Computed values

AlInSe3 monolayer, α-In2Se3 structure, selenium-aluminum-selenium-indium-selenium from the bottom, relaxed from a polar start, fourfold metal below and sixfold above by r2SCAN+rVV10 (remark: not checked against measurements; another form is lower than the polar one) -> shortest aluminum–selenium distance for 4-coordinate aluminum 2.30 Å, longest Al–Se contact around Al in 4-fold coordination 2.49 Å, shortest indium–selenium distance for 6-coordinate indium 2.64 Å, longest In–Se contact around In in 6-fold coordination 2.85 Å